Calculated properties

Calculations on titanium at an interstitial site (Ti_i) in Si-I with DD-RSH-CAM yield a distance from the Ti atom to its nearest neighbour, Si (charge +2) of 2.48 Å, a distance from the Ti atom to its nearest neighbour, Si (charge +1) of 2.47 Å and a distance from the Ti atom to its nearest neighbour, Si (charge 0) of 2.44 Å. Calculations on titanium at an interstitial site (Ti_i) in FeSi-type RuSi [P213, cubic] with r2SCAN (remark: the guest may have taken a host atom's site) yield a distance from the Ti atom to its nearest neighbour, Si (charge +2) of 2.42 Å.